DFT results

| crystal | space group | functional | shear modulus μ [GPa] | E [GPa] |
|---|---|---|---|---|
| NaMgTiTaO6 | P2_1, no. 4 | DFT (PBEsol) | 93 | 235 |